First-principles data

Calculations on Mo1 Nb3 in No. 225 (spin-orbit: if heavy) with r2SCAN yield an α²F-weighted log-average phonon energy from r2SCAN, including any correction for SOC of 14.2 meV, a r2SCAN London penetration depth λ$_{L}$ in the clean limit, including any SOC correction of 31 nm, a ξ$_{clean}$ (r²SCAN, incl. spin-orbit coupling correction, if any) of 73 nm, a r2SCAN Fermi-surface spread of the superconducting gap Δ$_{k}$, including any spin-orbit correction of 31 % and a λ⟨ω²⟩ (r2SCAN, with any SOC correction) of 283 meV².

Calculations on Al1 Ca1 Ge2 Zn1 in No. 156 (spin-orbit: if heavy) with r2SCAN yield an α²F-weighted log-average phonon energy from r2SCAN, including any correction for SOC of 12.8 meV, a London magnetic penetration depth of the defect-free crystal of 62 nm, a ξ$_{clean}$ (r²SCAN, incl. spin-orbit coupling correction, if any) of 2689 nm and a λ⟨ω²⟩ (r2SCAN, with any SOC correction) of 123 meV².

With r2SCAN, we obtain for RbKBaCu in P-3m1 (spin-orbit: if heavy) an α²F-weighted log-average phonon energy from r2SCAN, including any correction for SOC of 6.8 meV and a λ$_{ep}$⟨(ħω)²⟩ of 15 meV².

With r2SCAN, we obtain for B2 Mg3 O2 in No. 166 (spin-orbit: if heavy) an α²F-weighted log-average phonon energy from r2SCAN, including any correction for SOC of 60.7 meV, a r2SCAN London penetration depth λ$_{L}$ in the clean limit, including any SOC correction of 95 nm, a ξ$_{clean}$ (r²SCAN, incl. spin-orbit coupling correction, if any) of 47 nm, a r2SCAN Fermi-surface spread of the superconducting gap Δ$_{k}$, including any spin-orbit correction of 175 % and a λ⟨ω²⟩ (r2SCAN, with any SOC correction) of 2807 meV².